When the reaction Mo(PhEt)2 → MoC8H10* + C8H10* (Mo(PhEt)2 = bis(ethylbenzene)molybdenum) on clean (111) facet of Cu (1.48 nm² cell, gas at 10 Pa) is calculated with transition-state theory on rev-vdW-DF2//r2SCAN+rVV10 (remark: this method missed its lab check on sticking probabilities; a structure isn't fully relaxed; the path was followed in a higher electronic state; the saddle may be that of another motion; with estimated vibrations), the log10 kr (reverse reaction, kr in s⁻¹) at 250 °C is -0.7.